Calculated properties

| Crystal | Symmetry | System | Functional | Result |
|---|---|---|---|---|
| TiSn₂O₄ | P4₂/mbc | carriers: holes | HSE06 with spin-orbit coupling where it matters, at 300 K | density-of-states mass of the holes in HSE06 3.03 mₑ |
| Ag₂S₃ | Fdd2 | - | HSE06 with spin-orbit coupling where it matters, at 300 K | density-of-states mass of the holes in HSE06 0.63 mₑ; density-of-states mass of the electrons in HSE06 1.16 mₑ |
| rhombohedral tin telluride | - | - | HSE06 with spin-orbit coupling where it matters, at 300 K | density-of-states mass of the holes in HSE06 0.18 mₑ |
| chalcopyrite ZnSiAs2 | I-42d | carriers: holes | HSE06 with spin-orbit coupling where it matters, at 300 K | density-of-states mass of the holes in HSE06 0.34 mₑ |
| ThNb₂WO₁₀ | Cmm2 | carriers: holes | HSE06 with spin-orbit coupling where it matters, at 300 K | density-of-states mass of the holes in HSE06 3.57 mₑ |
| InI | Fm-3m | - | HSE06 with spin-orbit coupling where it matters, at 300 K | density-of-states mass of the holes in HSE06 0.58 mₑ |
| WAs2Te2 | R3m | - | HSE06 with spin-orbit coupling where it matters, at 300 K | density-of-states mass of the holes in HSE06 1.32 mₑ |
| LiZnInAsP | Pmm2 | - | HSE | density-of-states mass of the holes in HSE06 0.40 mₑ; density-of-states mass of the electrons in HSE06 0.10 mₑ; complexity factor of the holes in HSE06 2.1; hole mass in HSE06, in the lightest direction 0.11 mₑ; hole mass in HSE06, in the heaviest direction 2.63 mₑ; least vertical distance from the holes' band to the next, near its edge, in HSE06 0.17 eV |
| thallium tetrafluoroaluminate (TlAlF₄) | P4/mmm | - | HSE06 with spin-orbit coupling where it matters, at 300 K | density-of-states mass of the holes in HSE06 4.41 mₑ |
| Cd2TeS | P-4m2 | - | HSE06 with spin-orbit coupling where it matters, at 300 K | density-of-states mass of the holes in HSE06 0.39 mₑ; density-of-states mass of the electrons in HSE06 0.13 mₑ |
| In₂MoN₄ | Fd3̄m | - | HSE06 with spin-orbit coupling where it matters, at 300 K | density-of-states mass of the holes in HSE06 1.23 mₑ |
| HgVO₃ | P1̄ | carriers: holes | HSE06 with spin-orbit coupling where it matters, at 300 K | density-of-states mass of the holes in HSE06 1.22 mₑ |
| cesium tellurium iodide (Cs₂TeI₆) | Fm3̄m | - | HSE06 with spin-orbit coupling where it matters, at 300 K | density-of-states mass of the holes in HSE06 3.82 mₑ |
| YSc₂N₃ | P3̄m1 | - | HSE06 with spin-orbit coupling where it matters, at 300 K | density-of-states mass of the holes in HSE06 0.54 mₑ |
| MgAlAsSe | R3m | - | HSE06 with spin-orbit coupling where it matters, at 300 K | density-of-states mass of the holes in HSE06 0.75 mₑ |
| Li₂TiO₂ | P6₃/mmc | - | HSE06 with spin-orbit coupling where it matters, at 300 K | density-of-states mass of the holes in HSE06 1.33 mₑ |